First-principles data

According to DFT-r2SCAN, CaOs₆Ru₄₅W₄ (P6̄m2) has a calculated VBM–CBM gap of 0.00 eV.